the tetragonal dicobalt boride (101)/tetragonal lanthanum copper oxyselenide (102) interface was studied in r²SCAN+rVV10, where its shortest distance across equals 1.89 Å and its interface dipole equals 1.03 eV.